Computed values

compound  symmetry  theory  remark  formation energy [eV/atom]
monoclinic HgCd2SeTe2  Cm  LAK  doubtful: it includes the strain energy of another functional's geometry  -0.45
PtAu  P4/nmm  MACE-MPA-0 (machine-learned potential)  -  0.03
Mn2CoSn3  Cmmm  LDA  -  -0.02
HfNbCN  P-6m2  PBEsol  -  -1.15
Mg2TiGa  P4/mmm  AM05  -  -0.14
tetragonal OsScLa  P4/nmm  r2SCAN  -  -0.29
RbPtH2  Cmcm  r²SCAN+D3(BJ)  -  -0.33
rhombohedral Sn3ZrS8  R-3m  BLYP  -  -0.59
cubic MgCa3O  Pm-3m  PBEsol  -  -1.18
orthorhombic MoZr3N4  Pmm2  r2SCAN  -  -1.48
trigonal In4NP3  P3m1  r2SCAN  -  -0.17
tetragonal AlGa2ScN4  I-4  PET-MAD-S 1.6+D3(BJ) (machine-learned potential)  -  -1.21
tetragonal NiCu3Mo2Ti6  I4mm  PBEsol  -  -0.15
monoclinic InAlSSe2  Cc  PBEsol  -  -0.69
monoclinic Al2In2As3Sb  Cm  PBEsol  -  -0.24
TaNiCu2  P4mm  r²SCAN+rVV10  -  0.01